First-principles data

At the harmonic transition-state theory on r2SCAN+rVV10//rev-vdW-DF2 level, the dissociation of adsorbed CH3CCH2 into adsorbed CH2CCH2 and H on Co(0001) (remark: the same calculation in rev-vdW-DF2 missed its lab check on barriers) shows a decadic logarithm of the forward rate coefficient in s⁻¹ at 200 °C of 7.7, a decadic logarithm of the forward rate coefficient in s⁻¹ at 300 °C of 8.7 and a decadic logarithm of the forward rate coefficient in s⁻¹ at 400 °C of 9.3.
According to DFT-PBEsol, a (001) superlattice of rutile TiO2 and HfO2 (7 and 1 cation planes in turn, stress-free, space group Pmna, the ideal rutile cell's axes a ≤ b) (remark: the same calculation in PBEsol on the r2SCAN+rVV10 structure missed its lab check) has an ion-clamped dielectric constant in the a direction of 6.69, a high-frequency relative permittivity ε∞ in the b direction of 6.69 and an ε∞ (E ∥ c) of 7.99.
At the r2SCAN+rVV10 level, a shorted capacitor of tetragonal (P4mm) BaTiO3 (001) between SrO-ended SrRuO3(001) electrodes (17 cation planes thick, ending in TiO2, at -1% biaxial strain, cubic perovskite SrRuO3 strained to fit the film, abrupt single-domain model, planes counted from the interface that the polarization points away from) (remark: not checked against measurements) shows a g(EF) for cation layer 1 of 0.020 per eV per cation, a g(EF) for cation layer 2 of 0.0013 per eV per cation, a g(EF) for cation layer 3 of 0.00033 per eV per cation, a g(EF) for cation layer 4 of 1.4e-05 per eV per cation, a g(EF) for cation layer 5 of 1.2e-05 per eV per cation and a g(EF) for cation layer 6 of 2.9e-07 per eV per cation.
At the PBE0-D3(BJ) on r2SCAN+rVV10 geometries level, the reaction Si-CH3 + NH3 → Si-NH2 + CH4 of one molecule with one Si-CH3 bond in a-SiC:H with 42 at.% H (modeled as Si40C44H60) (at one 1.86 Å bond picked for a low product, with the attacked Si bonded to 4 C, and the leaving C to 3 H and 1 Si at angles of 107°, 113° and 114° to the bond) (remark: barely checked against measurements; the glass is a bond-switching model; probably about 0.2 eV too low, to judge by coupled cluster on molecules) shows a transition-state energy relative to the gas-phase molecule and pristine glass of 2.93 eV and an activation energy Ea from the lowest-energy pre-reaction state at the bond of 2.61 eV.